At the PET-OMat-S (machine-learned potential) level, TiNbGaAl (#47) (+2% biaxial strain in the (100) plane, other dimensions held) (remark: without LO-TO splitting) shows a highest phonon wavenumber at q = 0 (without LO–TO splitting) of 295 cm⁻¹. At the PET-OMAD-S+D3(BJ) (machine-learned potential) level, LiIO3 (P63) (+1.6% biaxial strain in the (0001) plane) (remark: without LO-TO splitting) shows a highest phonon wavenumber at q = 0 (without LO–TO splitting) of 728 cm⁻¹. Experimentally, unstrained LiIO3 (P63) has a highest zone-centre phonon of 848 cm⁻¹ (single crystal, E1 polar mode, Raman).